{"formula": "GdBiSO2", "sg": "Cm, #8", "xc": "MACE-MPA-0 (machine-learned potential)", "volume [Å³/atom]": 21}
{"formula": "TaWSe2Te2", "sg": "P3m1, #156", "case": "neutral Se antisite on the Te site (site 4 of 4), supercell size: 36 atoms", "xc": "SCAN+rVV10", "density of states within about 0.4 eV of the Fermi level [states/eV per atom]": 0.407}
{"formula": "ordered Cs0.5Li0.5Cl", "sg": "P4/nmm, #129", "case": "Se-for-Cl substitution (6-fold site), 1 in every 16 substituted", "xc": "r²SCAN+D4", "calculated widest gap near the Fermi level [eV]": 4.427, "calculated gap between filled and empty levels [eV]": 0.000}
{"formula": "ordered In0.5Ga0.25Al0.25Te", "sg": "C2, #5", "xc": "DFT (PBEsol)", "remark": "without LO-TO splitting", "highest zone-center phonon frequency [cm-1]": 311}
{"formula": "Sb3Te2Se2", "sg": "C2/m", "case": "(010) surface, 10.7 Å film", "xc": "HSE06 hybrid DFT", "remark": "doubtful", "work function [eV]": 4.5}
{"formula": "wurtz-stannite Ag2CdSiS4", "case": "Ge-for-Si substitution, 1 in every 4 substituted", "xc": "r2SCAN meta-GGA", "substitution energy [eV]": 1.1}
{"formula": "MgYAu4Zn2", "case": "(11-20) film, approximately 9 Å thick, with Cd on the outermost Au sites", "xc": "HSE06 hybrid DFT", "density of states within about 0.2 eV of the Fermi level [states/eV per atom]": 0.323}
{"formula": "Mg2Y3In", "sg": "P-3m1, #164", "case": "(10-10) surface plane, film thickness 9.1 Å", "xc": "HSE06 hybrid DFT", "work function [eV]": 3.4}